{"formula": "orthorhombic Li10BaMg2", "sg": "Fmmm", "xc": "PBEsol", "electron-phonon-coupling-weighted log-average phonon energy [meV]": 13.7, "London magnetic penetration depth of the defect-free crystal [nm]": 63, "ξ_clean [nm]": 1478, "λ⟨ω²⟩ [meV²]": 170}
{"formula": "orthorhombic HfTa6Mo5", "sg": "Immm", "xc": "r²SCAN", "electron-phonon-coupling-weighted log-average phonon energy [meV]": 15.3, "intrinsic London penetration depth calculated with r²SCAN [nm]": 42, "clean-limit coherence length (r2SCAN) [nm]": 554, "λep⟨(ħω)²⟩ with the r²SCAN functional [meV²]": 156}
{"formula": "monoclinic Sc8C2N3", "sg": "C2/m", "xc": "PBEsol", "electron-phonon-coupling-weighted log-average phonon energy [meV]": 30.9, "London magnetic penetration depth of the defect-free crystal [nm]": 120, "ξ_clean [nm]": 40, "spread of SC gap Δ(k) over the FS [%]": 52, "λ⟨ω²⟩ [meV²]": 764}
{"formula": "cubic LaPd3S4", "sg": "Pm-3n", "xc": "r²SCAN", "electron-phonon-coupling-weighted log-average phonon energy [meV]": 13.9, "intrinsic London penetration depth calculated with r²SCAN [nm]": 96, "clean-limit coherence length (r2SCAN) [nm]": 563, "λep⟨(ħω)²⟩ with the r²SCAN functional [meV²]": 189}
{"formula": "cubic Ta2Ru6B", "sg": "Fm-3m", "xc": "PBEsol", "electron-phonon-coupling-weighted log-average phonon energy [meV]": 21.2, "London magnetic penetration depth of the defect-free crystal [nm]": 47, "ξ_clean [nm]": 305, "spread of SC gap Δ(k) over the FS [%]": 97, "λ⟨ω²⟩ [meV²]": 345}
{"formula": "ScZrTcRu", "sg": "F-43m", "xc": "PBEsol", "electron-phonon-coupling-weighted log-average phonon energy [meV]": 18.3, "London magnetic penetration depth of the defect-free crystal [nm]": 41, "ξ_clean [nm]": 134, "spread of SC gap Δ(k) over the FS [%]": 49, "λ⟨ω²⟩ [meV²]": 235}
{"formula": "orthorhombic NbNiSi", "sg": "Pnma", "case": "spin-orbit: if heavy", "xc": "r²SCAN", "electron-phonon-coupling-weighted log-average phonon energy [meV]": 19.7, "clean-limit λL (r2SCAN, SOC-corrected where applicable) [nm]": 91, "intrinsic coherence length ξ0 (r²SCAN, SOC-corrected where applicable) [nm]": 180, "r2SCAN Fermi-surface spread of the superconducting gap Δk, including any spin-orbit correction [%]": 54, "product λ⟨ω²⟩ of EPC constant and mean square phonon frequency in r2SCAN, with any SOC correction [meV²]": 268}
{"formula": "monoclinic TiNb5C5", "sg": "C2/m", "xc": "PBEsol", "electron-phonon-coupling-weighted log-average phonon energy [meV]": 32.6, "London magnetic penetration depth of the defect-free crystal [nm]": 66, "ξ_clean [nm]": 644, "λ⟨ω²⟩ [meV²]": 818}
{"formula": "orthorhombic La3PtSi2", "sg": "Pnma", "xc": "PBEsol", "electron-phonon-coupling-weighted log-average phonon energy [meV]": 10.6, "London magnetic penetration depth of the defect-free crystal [nm]": 156, "ξ_clean [nm]": 460, "λ⟨ω²⟩ [meV²]": 96}
{"formula": "B1 VC", "xc": "PBEsol", "electron-phonon-coupling-weighted log-average phonon energy [meV]": 31.9, "London magnetic penetration depth of the defect-free crystal [nm]": 43, "ξ_clean [nm]": 25, "spread of SC gap Δ(k) over the FS [%]": 59, "λ⟨ω²⟩ [meV²]": 1402}
{"formula": "Hf4TiC5", "sg": "R-3m", "xc": "r²SCAN", "electron-phonon-coupling-weighted log-average phonon energy [meV]": 39.5, "λep⟨(ħω)²⟩ with the r²SCAN functional [meV²]": 551}
{"formula": "hexagonal SrMg2Zn3", "sg": "P6/mmm", "case": "spin-orbit: if heavy", "xc": "r²SCAN", "electron-phonon-coupling-weighted log-average phonon energy [meV]": 9.1, "clean-limit λL (r2SCAN, SOC-corrected where applicable) [nm]": 41, "intrinsic coherence length ξ0 (r²SCAN, SOC-corrected where applicable) [nm]": 386, "r2SCAN Fermi-surface spread of the superconducting gap Δk, including any spin-orbit correction [%]": 74, "product λ⟨ω²⟩ of EPC constant and mean square phonon frequency in r2SCAN, with any SOC correction [meV²]": 106}
{"formula": "rock-salt TaC", "sg": "Fm-3m", "xc": "PBEsol", "electron-phonon-coupling-weighted log-average phonon energy [meV]": 22.9, "London magnetic penetration depth of the defect-free crystal [nm]": 31, "ξ_clean [nm]": 100, "spread of SC gap Δ(k) over the FS [%]": 26, "λ⟨ω²⟩ [meV²]": 1182}
{"formula": "tetragonal ScAl2Ge", "sg": "I4/mmm", "xc": "PBEsol", "electron-phonon-coupling-weighted log-average phonon energy [meV]": 19.4, "λ⟨ω²⟩ [meV²]": 163}
{"formula": "tetragonal Ca2Pd4As3", "sg": "I-4m2", "xc": "PBEsol", "electron-phonon-coupling-weighted log-average phonon energy [meV]": 6.8, "London magnetic penetration depth of the defect-free crystal [nm]": 74, "ξ_clean [nm]": 193, "spread of SC gap Δ(k) over the FS [%]": 51, "λ⟨ω²⟩ [meV²]": 90}
{"formula": "B2 YCd", "sg": "Pm-3m", "xc": "PBEsol", "electron-phonon-coupling-weighted log-average phonon energy [meV]": 9.9, "London magnetic penetration depth of the defect-free crystal [nm]": 58, "ξ_clean [nm]": 1606, "λ⟨ω²⟩ [meV²]": 64}
{"formula": "hexagonal InTi3N2", "sg": "P63/mmc", "xc": "PBEsol", "electron-phonon-coupling-weighted log-average phonon energy [meV]": 34.4, "London magnetic penetration depth of the defect-free crystal [nm]": 85, "ξ_clean [nm]": 73, "spread of SC gap Δ(k) over the FS [%]": 54, "λ⟨ω²⟩ [meV²]": 978}
{"formula": "orthorhombic CaNi5Si2", "sg": "Immm", "xc": "PBEsol", "electron-phonon-coupling-weighted log-average phonon energy [meV]": 19.4, "λ⟨ω²⟩ [meV²]": 158}
{"formula": "PrPtAl", "sg": "P-62m", "xc": "PBEsol", "electron-phonon-coupling-weighted log-average phonon energy [meV]": 11.7, "London magnetic penetration depth of the defect-free crystal [nm]": 75, "ξ_clean [nm]": 493, "λ⟨ω²⟩ [meV²]": 113}
{"formula": "rhombohedral Sc2ZnS", "sg": "R-3m", "case": "spin-orbit: if heavy", "xc": "r²SCAN", "electron-phonon-coupling-weighted log-average phonon energy [meV]": 11.2, "clean-limit λL (r2SCAN, SOC-corrected where applicable) [nm]": 65, "intrinsic coherence length ξ0 (r²SCAN, SOC-corrected where applicable) [nm]": 997, "product λ⟨ω²⟩ of EPC constant and mean square phonon frequency in r2SCAN, with any SOC correction [meV²]": 167}
{"formula": "Y3AsSe2", "sg": "Immm", "xc": "PBEsol", "electron-phonon-coupling-weighted log-average phonon energy [meV]": 15.5, "London magnetic penetration depth of the defect-free crystal [nm]": 44, "ξ_clean [nm]": 4168, "λ⟨ω²⟩ [meV²]": 113}
{"formula": "La2Pt8As", "sg": "Amm2", "xc": "PBEsol", "electron-phonon-coupling-weighted log-average phonon energy [meV]": 10.8, "λ⟨ω²⟩ [meV²]": 46}
{"formula": "monoclinic PtTe5", "sg": "P2/m", "xc": "PBEsol", "electron-phonon-coupling-weighted log-average phonon energy [meV]": 10.0, "London magnetic penetration depth of the defect-free crystal [nm]": 55, "ξ_clean [nm]": 4572, "λ⟨ω²⟩ [meV²]": 55}
{"formula": "rhombohedral Y3Pd2", "sg": "R-3", "xc": "PBEsol", "electron-phonon-coupling-weighted log-average phonon energy [meV]": 8.5, "London magnetic penetration depth of the defect-free crystal [nm]": 133, "ξ_clean [nm]": 81, "spread of SC gap Δ(k) over the FS [%]": 22, "λ⟨ω²⟩ [meV²]": 79}